PET-MAD-S 1.6 (machine-learned potential) run on Sn3KP3 in Pnma, No. 62 (remark: without LO-TO splitting) finished: highest Γ-point phonon frequency = 335 cm⁻¹